{"formula": "CrMn5Co2", "sg": "I4/mmm", "xc": "r2SCAN", "average Bader charge of Cr [e]": 0.25, "average Bader charge of Mn [e]": 0.18, "average Bader charge of Co [e]": -0.57}
{"formula": "Sc10Ga3As3", "sg": "P-62m", "xc": "r2SCAN", "average Bader charge of Sc [e]": 1.34, "average Bader charge of Ga [e]": -2.28, "average Bader charge of As [e]": -2.05}
{"formula": "LiBa3Ru2O9", "sg": "Cmcm", "xc": "r2SCAN", "average Bader charge of Li [e]": 0.91, "average Bader charge of Ba [e]": 1.62, "average Bader charge of Ru [e]": 2.07, "average Bader charge of O [e]": -1.10}
{"formula": "EuGdH4", "sg": "P4/mmm", "xc": "r2SCAN", "average Bader charge of Eu [e]": 1.40, "average Bader charge of Gd [e]": 1.69, "average Bader charge of H [e]": -0.77}
{"formula": "C12H12N2Te2", "sg": "P-1", "xc": "r²SCAN+rVV10", "average Bader charge of C [e]": 0.12, "average Bader charge of H [e]": 0.05, "average Bader charge of N [e]": -1.32, "average Bader charge of Te [e]": 0.35}
{"formula": "ZrTi2C2", "sg": "R-3m", "xc": "r2SCAN", "average Bader charge of Zr [e]": 1.86, "average Bader charge of Ti [e]": 1.15, "average Bader charge of C [e]": -2.08}
{"formula": "Sc6RuGe2", "sg": "P-62m", "xc": "r2SCAN", "average Bader charge of Sc [e]": 1.40, "average Bader charge of Ru [e]": -3.66, "average Bader charge of Ge [e]": -2.36}
{"formula": "CrTi3Se6", "sg": "R-3", "xc": "r2SCAN", "average Bader charge of Cr [e]": 1.14, "average Bader charge of Ti [e]": 1.64, "average Bader charge of Se [e]": -1.01}
{"formula": "Y8P3NSe4", "sg": "R-3m", "xc": "r2SCAN", "average Bader charge of Y [e]": 1.78, "average Bader charge of P [e]": -2.07, "average Bader charge of N [e]": -2.07, "average Bader charge of Se [e]": -1.50}
{"formula": "K2GeSeS2", "sg": "P-1", "xc": "r²SCAN+rVV10", "average Bader charge of K [e]": 0.83, "average Bader charge of Ge [e]": 1.31, "average Bader charge of Se [e]": -0.96, "average Bader charge of S [e]": -1.00}
{"formula": "Y2MgPd4Ga3", "sg": "P-4m2", "xc": "r2SCAN", "average Bader charge of Y [e]": 1.78, "average Bader charge of Mg [e]": 1.54, "average Bader charge of Pd [e]": -1.22, "average Bader charge of Ga [e]": -0.07}
{"formula": "SmFeB4", "sg": "Pbam", "xc": "r2SCAN", "average Bader charge of Sm [e]": 1.63, "average Bader charge of Fe [e]": 0.49, "average Bader charge of B [e]": -0.53}